Calculated properties

Task: estimate the HSE06 on r2SCAN geometries result for an In atom (neighbours O at 2.08, 2.11, 2.14, 2.17 and 2.20 Å; nearest metal Zn at 3.06 Å; 4.86 Å from the defect) at an O vacancy with one H 2.7 Å away (charge 0; as H on metal; the missing O was bonded to 2 In and 2 Zn; the metals nearest to the vacant site are In at 2.0 Å, Zn at 2.0 Å, In at 2.2 Å, Zn at 2.7 Å and Ga at 3.6 Å) in amorphous In-Ga-Zn-O (In:Ga:Zn = 5:1:6) (remark: not checked against measurements; a learned potential made the glass; this method's Ga and In couplings were 30 to 70% too small in two measured radicals; the isotropic part lacks core polarization; this form is never the stable one in HSE06).
Answer: ¹¹⁵In isotropic hyperfine coupling constant 30.0 MHz, smallest-magnitude eigenvalue of the In-115 hyperfine matrix 28.7 MHz, ¹¹⁵In hyperfine coupling tensor principal component (intermediate in magnitude) 28.7 MHz and largest-magnitude principal value of the ¹¹⁵In hyperfine tensor 32.5 MHz

Q: What does r2SCAN ΔSCF on r2SCAN+rVV10 geometries give for a surface O atom (bonded to 2 Hf, and to W of the adsorbate; 0.6 Å below the adsorbate-free surface's top heavy atom) beside intact adsorbed WCl6 on HfO2(-111) (monoclinic, hydroxylated, 2.3 terminal OH nm⁻² + 2.3 bridging OH nm⁻²) (coverage 0.76 per nm²) (remark: its lab check passed, but had no case like this; at best metastable, as a reacted form is lower; a bond of the surface opens)?
A: The O 1s binding energy (referenced to the vacuum level of the adsorbate-free surface, calibrated to one measured line) is 536.52 eV, the binding energy offset of the oxygen 1s photoemission peak from the substrate's own peak is 1.32 eV, the O 1s initial-state shift vs. the substrate line is 1.79 eV and the ΔBE_final(O 1s) vs. substrate peak is -0.47 eV.

Task: estimate the LDA result for two α-In2Se3-type In2S3 layers, the upper one fourfold side down and the lower one fourfold side up, sliding from AcBbA BcCaB to AcBbA CaAbC stacking (under a vertical pressure of 1 GPa, sites lettered from the bottom, anions in capitals) (remark: not checked against measurements; a layer's own planes slip at some shifts, so it may keep its form only by symmetry).
Answer: Frenkel-Kontorova shear soliton energy 0.863 eV/nm, line energy of a tensile domain wall in the Frenkel-Kontorova model 1.577 eV/nm and tensile domain wall thickness in the FK model 4.96 nm

Q: What does DD-r2SCAN give for a missing N atom next to a Be dopant on an Al site (v_{N}–Be_{Al}) in 2H-aluminum nitride (net spin 1 μB at charge +1 and 0 μB at charge 0) (remark: such values missed their lab check)?
A: The vertical photoluminescence energy for electron capture at charge +1 is 3.06 eV, the vertical optical ionization energy, electron to the conduction band, initial charge state 0 is 5.45 eV, the vertical emission energy for radiative hole capture at charge state 0 is 1.20 eV and the E_abs for hole photoemission to the valence band from q = +1 (vertical) is 3.58 eV.

Task: estimate the r²SCAN result for a Re dopant on an In site (Re_{In}) in bixbyite indium oxide (on the In site with 6 O neighbours at a mean 2.19 Å, net spin 1 μB at charge +3 and 2 μB at charge +2).
Answer: offset ΔQ of the potential energy curve minima for charge states +3 and +2 2.03 amu^½ Å and ΔR_max between charge states +3 and +2 0.17 Å

Task: estimate the r²SCAN result for an O atom (bonded to 2 In and 1 Zn; 2.96 Å from the defect) at an O vacancy (charge +2; the missing O was bonded to 3 In and 1 Zn; nearest metals Zn at 2.0 Å, In at 2.2 Å, In at 2.6 Å, Zn at 2.8 Å and In at 3.2 Å) in amorphous In-Ga-Zn-O (In:Ga:Zn = 2:1:2) (remark: not checked against measurements; a learned potential made the glass; without the cell's charged background, about 0.2 eV higher per unit of positive charge; with the core hole its sign may differ).
Answer: O 1s XPS binding energy shift (initial-state approximation) referenced to the mean of all O sites in the defect-free film -0.02 eV and defect-induced initial-state shift in the O 1s binding energy of the same atom 0.28 eV

Q: What does r²SCAN give for Mn diffusion by exchange with a vacancy in TiAl3 (titanium trialuminide) [I4/mmm] (starting from Mn on Al's site and a vacancy of Al, whose lowest pair has Mn moved to Ti's site) (remark: not checked against measurements; a lower, disordered structure isn't counted; the host rearranges differently round the pair and the lone vacancy)?
A: The vacancy–solute binding energy, positive for attraction is 0.07 eV.

Task: estimate the r2SCAN+rVV10 result for a wurtzite Al0.67Sc0.33N(0001) thin-film capacitor with its top and bottom Mo(110) electrodes shorted together (8 cation planes thick, ordered alloy with zigzag chains of the rarer cation, at -1% biaxial strain, bcc Mo strained to fit the film, abrupt single-domain model) (remark: not checked against measurements; the electrode is strained by up to 5.3%).
Answer: internal electric field along the film normal (positive along the polarization) -0.6 MV/cm

Task: estimate the RPBE//rev-vdW-DF2 result for Ru(acac)3* -> Ru(acac)2* + acac* on Ru(10-15), CH3 precoverage 4.1 per nm² (1.69 nm² cell, acac: acetylacetonate) (remark: any barrier to entering the layer is left out).
Answer: energy of the activated complex relative to the reactant in the gas phase 2.74 eV

Q: What does r2SCAN+rVV10 give for the ligand transfer Cl* + Htfac → tfac* + HCl (tfac = trifluoroacetylacetonate), which hands tfac to a top Mg atom (originally bonded to 5 Cl) on MgCl2(10-14) (1.56 nm² cell) (remark: not checked against measurements)?
A: The E_ads before reaction (negative = bound) is -1.08 eV, the reaction energy at infinite separation of both reactants and products is -0.10 eV and the ΔE from separated reactants to adsorbed products, prior to desorption is 0.13 eV.

Q: What does ωB97M-V//ωB97X-D3(BJ) give for gaseous TiCl2(OMe)2 (name: dichlorodimethoxotitanium) (remark: not checked against measurements; unsure, as CCSD(T) disagrees)?
A: The adiabatic EA is 1.83 eV and the VDE (anion) is 2.49 eV.

Q: What does GGA-PBEsol give for Ta/N co-doped BaTiO3 perovskite (1 Ta replacing Ti and 1 N replacing O per 8 f.u.) (lowest arrangement found, stress-free, space group Cm, pseudocubic axes a ≤ b ≤ c, single domain at 0 K and fixed strain) (remark: the same calculation in r2SCAN+rVV10 missed its lab check; the cell is polar, so this may be a frozen ferroelectric's response)?
A: The average static dielectric constant is 57.8, the εa(0) is 62.0, the static permittivity in the b direction is 62.0 and the total (ionic + electronic) dielectric constant in the c direction is 49.5.